{"formula": "2H-aluminum nitride", "case": "K_Al defect, charge -1, spin 1/2, about Cs symmetry, nucleus: Al with 4 N at 1.86 to 1.89 Å, 1.88 Å from the atom with the most spin, mean of 2 alike", "xc": "r²SCAN on HSE06 geometries", "remark": "the isotropic part lacks core polarization", "isotropic ²⁷Al HFCC [MHz]": -27.0, "²⁷Al anisotropic hyperfine constant b (A∥ = a + 2b) [MHz]": 0.47}